DFT results

cubic Pt₃Fe₅ (space group #229) (with the lattice vectors of Fe₅Co₃) was studied in DFT (PBE), where its mean NN distance equals 2.470 Å and its average distance from the Pt site to its 8 nearest neighbors equals 2.470 Å.

rhombohedral TiTa₂C₂ (space group #166) (with the lattice vectors of Ta₂VC₂) was studied in DFT (PBEsol), where its mean NN distance equals 2.130 Å and its average distance from the Ti site to its 6 nearest neighbors equals 2.155 Å.